Calculated properties

LDA gives a dielectric stack of 1.2 nm HfO₂ over 0.4 nm SiO₂ topped with TaC and containing 1 capping-plane titanium and 3 oxygen-plane carbon atoms a threshold voltage of 0.550 V, a channel sheet carrier density of 3.43 10¹²/cm², a gate effective work function of 4.73 eV and a W_sep of 8.31 J m-2.
LDA gives ZrN on 1.8 nm HfO2 and 0.7 nm SiO2, cap plane with 1 Zr, oxygen plane with 3 N, contact plane with 4 Hf a threshold voltage of 0.00273 V, a gate effective work function of 4.21 eV and a W_sep of 8.07 J m-2.
drift-diffusion with the PBEsol/HSE06 barrier gives TiC on 2.8 nm HfO2 and 0.4 nm SiO2, cap plane with 3 Ta, oxygen plane with 3 vacant, contact plane with 4 vacant a threshold voltage of 0.490 V and a channel sheet carrier density of 3.24 10¹²/cm².
r2SCAN gives HfN on 2.2 nm HfO2 and 0.7 nm SiO2, oxygen plane with 3 N a threshold voltage of -0.743 V, a log10 of the gate leakage J_leak of -0.584 A/cm² and a gate effective work function of 3.47 eV.
PBE predicts that the MoC/HfO₂/SiO₂ structure (t_HfO₂ = 2.8 nm, t_SiO₂ = 0.7 nm) whose cap, oxygen, contact and second planes respectively contain 1 Al, 3 vacant site(s), 4 vacant site(s) and 1 N has a threshold voltage of 0.632 V, a log10 of the gate leakage J_leak of -10.8 A/cm², a channel sheet carrier density of 0.778 10¹²/cm², a gate effective work function of 4.85 eV and a W_sep of 7.55 J m-2.
PBE predicts that the TiN/2.65 nm HfO₂/0.4 nm SiO₂ gate stack with 2 N in the O layer and 4 Pt in the contact atomic layer has a threshold voltage of 0.468 V, a log10 of the gate leakage J_leak of -6.97 A/cm², a channel sheet carrier density of 3.72 10¹²/cm², a gate effective work function of 4.67 eV and a W_sep of 3.63 J m-2.
drift-diffusion with the PBEsol/HSE06 barrier predicts that WC on 2.6 nm HfO2 and 0.5 nm SiO2, cap plane with 1 Y, oxygen plane with 2 C has a threshold voltage of 0.525 V and a channel sheet carrier density of 2.52 10¹²/cm².
r2SCAN gives NbN on 1.4 nm HfO2 and 0.8 nm SiO2, oxygen plane with 1 C and 2 N, contact plane with 4 Hf, second plane with 4 C a threshold voltage of -0.274 V and a gate effective work function of 3.93 eV.